Simulation summary

Formula & Symmetry & Method & Remark & Result & lab value \\
\hline
Ge (110) covered by Ba & - & r²SCAN & - & interface energy per unit area -1.33 J/m² & - \\
P63/mmc Sr(0001) on R-3 Zn2SiO4(12-3-1), fit 2 & - & r2SCAN+rVV10 with HSE06 band edges & this method failed a lab check: a barrier's change between two metals on one substrate & n-SBH 0.464 eV; p-SBH 4.39 eV & - \\
MgCN$_{2}$ & R$\bar{3}$m, rhombohedral & r²SCAN & - & formation energy from the elements -0.75 eV per atom & formation enthalpy = -0.661 eV/atom (298 K) \\
cubic LaMg (100) on a PbFCl-type NdOCl (001) substrate & - & r2SCAN+rVV10 with HSE06 band edges & this method failed a lab check: a barrier's change between two metals on one substrate; 4f levels left out & n-SBH 1.09 eV; p-SBH 4.85 eV & - \\
monoclinic Bi$_{2}$In$_{4}$S$_{9}$ (100) covered by fcc Th (100) & - & r2SCAN+rVV10 & - & shortest film–substrate distance 2.69 Å; interfacial dipole energy -1.81 eV & - \\
fcc Cu (111) covered by bcc Ra (110), coincidence cell 4 & - & r2SCAN+rVV10 & - & work of separation 1.70 J/m²; shortest film–substrate distance 2.94 Å; Φ(Ra) − Φ(Cu) -2.58 eV & - \\
bilayer with MgI$_{2}$ on top of PbFI & - & HSE06 with r2SCAN's spin-orbit shift & - & computed energy gap of PbFI 2.77 eV; computed energy gap of MgI$_{2}$ 4.25 eV & - \\
tetragonal Ba$_{2}$CaWO$_{6}$ (001) covered by fcc Ag (100) & - & r2SCAN+rVV10 & this method failed a lab check: work of separation & work of separation 0.819 J/m² & - \\
tetragonal La$_{2}$O$_{2}$Te (101) covered by tetragonal SrHCl (001) & - & r2SCAN+rVV10 & - & work of separation 0.328 J/m²; shortest film–substrate distance 3.05 Å; interfacial dipole energy 0.220 eV & - \\
tetragonal AlGaAs$_{2}$ (100) [zincblende (110)] covered by orthorhombic Rb$_{2}$PtS$_{2}$ (013), coincidence cell 4 & - & r2SCAN+rVV10 & - & work of separation 0.651 J/m²; shortest film–substrate distance 2.34 Å; interfacial dipole energy -1.48 eV & - \\
P63/mmc Hf2S(0001) on Pnnm OsP2(010) & - & r2SCAN+rVV10 with HSE06 band edges & this method failed a lab check: a barrier's change between two metals on one substrate & n-SBH 0.114 eV; p-SBH 1.26 eV & - \\
Ge/In0.1875Ga0.8125As0.0625P0.9375 on Ge(110) & - & HSE06 + SOC & - & band offset VBM(Ge) − VBM(In$_{0.1875}$Ga$_{0.8125}$As$_{0.0625}$P$_{0.9375}$) 0.906 eV; computed energy gap of Ge 0.716 eV; computed energy gap of In$_{0.1875}$Ga$_{0.8125}$As$_{0.0625}$P$_{0.9375}$ 1.85 eV & - \\
tetragonal SnO$_{2}$ (110)/orthorhombic AlTaO$_{4}$ (010) heterostructure & - & r2SCAN+rVV10 with HSE06 band edges & - & band offset VBM(SnO$_{2}$) − VBM(AlTaO$_{4}$) -0.979 eV; band offset CBM(SnO$_{2}$) − CBM(AlTaO$_{4}$) -3.11 eV & - \\
Pm-3m YZn(100) on Pnma Sb2S3(100) & - & r2SCAN+rVV10 & this method failed a lab check: work of separation & work of separation 3.57 J/m² & - \\
tetragonal Cu$_{2}$CdSiTe$_{4}$ (001) covered by hexagonal NdGa$_{2}$ (10$\bar{1}$2) & - & r2SCAN+rVV10 & this method failed a lab check: work of separation & work of separation 1.68 J/m² & - \\
trigonal La$_{2}$O$_{3}$ (0001)/cubic ZnS (111)B heterostructure, coincidence cell 2 & - & r2SCAN+rVV10 with HSE06 band edges & - & band offset VBM(La$_{2}$O$_{3}$) − VBM(ZnS) -0.802 eV; band offset CBM(La$_{2}$O$_{3}$) − CBM(ZnS) 1.07 eV & - \\
Au (001)/Li$_{3}$PO$_{4}$ (010) interface & - & r2SCAN+rVV10 with HSE06 band edges & - & n-SBH 4.80 eV & - \\
fcc Pd (111) covered by fcc Au (111) & - & r2SCAN+rVV10 & - & work of separation 2.95 J/m²; shortest film–substrate distance 2.63 Å; Φ(Au) − Φ(Pd) -0.0481 eV & - \\
trigonal Ta$_{2}$C (01$\bar{1}$1) on a rock-salt MgO (100) substrate & - & r2SCAN+rVV10 with HSE06 band edges & this method failed a lab check: a barrier's change between two metals on one substrate & n-SBH 3.02 eV; p-SBH 3.67 eV & - \\
α-CdP$_{2}$ (100) covered by rock-salt TmN (100) & - & r2SCAN+rVV10 & - & work of separation 0.834 J/m²; shortest film–substrate distance 2.29 Å; interfacial dipole energy -1.12 eV & - \\
Ge/Si$_{0.25}$Ge$_{0.75}$ heterostructure on a (001) Ge substrate & - & HSE06 + SOC & - & band offset VBM(Ge) − VBM(Si$_{0.25}$Ge$_{0.75}$) 0.150 eV; computed energy gap of Ge 0.716 eV; computed energy gap of Si$_{0.25}$Ge$_{0.75}$ 0.788 eV & - \\
monolayer SnSe on Ni(111) & - & r2SCAN+rVV10 with HSE06 band edges & the sheet didn't stay whole; this method failed a lab check: a barrier's change between two contacts, against spectra & n-SBH 0.528 eV; p-SBH 1.02 eV & - \\
BaSnF6 (01-12) (R-3)/SiO2 (100) (I-42d) & - & r2SCAN+rVV10 with HSE06 band edges & - & band offset VBM(BaSnF$_{6}$) − VBM(SiO$_{2}$) -0.873 eV; band offset CBM(BaSnF$_{6}$) − CBM(SiO$_{2}$) -0.949 eV & - \\
antiperovskite Ti$_{3}$AlN (100) on a rock-salt MgO (100) substrate & - & r2SCAN+rVV10 with HSE06 band edges & this method failed a lab check: a barrier's change between two metals on one substrate & n-SBH 2.19 eV; p-SBH 4.50 eV & - \\
cubic Na$_{2}$Se (111) covered by cubic TaN (100), coincidence cell 2 & - & r2SCAN+rVV10 & this method failed a lab check: work of separation & work of separation 0.513 J/m² & - \\
orthorhombic AlInN$_{2}$ (010) [wurtzite (10-10)]/PbFCl-type CaHBr (001) heterostructure, coincidence cell 2 & - & r2SCAN+rVV10 with HSE06 band edges & - & band offset VBM(AlInN$_{2}$) − VBM(CaHBr) 1.95 eV; band offset CBM(AlInN$_{2}$) − CBM(CaHBr) -0.693 eV & - \\
orthorhombic ZnGeN$_{2}$ (010) covered by tetragonal Nb$_{5}$Ge$_{3}$ (101) & - & r2SCAN+rVV10 & this method failed a lab check: work of separation & work of separation 2.72 J/m² & - \\
LaNi gate on a-Al$_{2}$O$_{3}$ & - & r2SCAN with HSE06 band edges & a learned potential made the glass; doubtful & p-SBH 5.02 eV & - \\
P-3m1 Sb2Te(0001) on Pmc21 AlGaN2(100) [wurtzite (11-20)] & - & r2SCAN+rVV10 with HSE06 band edges & this method failed a lab check: a barrier's change between two metals on one substrate & n-SBH 2.23 eV; p-SBH 2.16 eV & - \\
R-3 MgPdF6(11-20) on C2/m In2Ge2O7(110) & - & r2SCAN+rVV10 & - & work of separation 0.657 J/m²; shortest film–substrate distance 1.92 Å; interfacial dipole energy 0.688 eV & - \\
rhombohedral Ba$_{3}$As$_{2}$O$_{8}$ (01$\bar{1}$2) covered by bcc Nb (110) & - & r2SCAN+rVV10 & this method failed a lab check: work of separation & work of separation 1.07 J/m² & - \\
Fm-3m Ir(110) on P-43m Cu3VSe4(100), fit 3 & - & r2SCAN+rVV10 & - & shortest film–substrate distance 2.38 Å; interfacial dipole energy 0.216 eV & - \\